Calculated properties

Within PBE0-D3(BJ)//ωB97X-D3(BJ), gaseous NiHBrCl2 (remark: spin-contaminated; a species has a lower, rearranged form) is found to have an energy of the triplet relative to the singlet of 1.1 kJ/mol.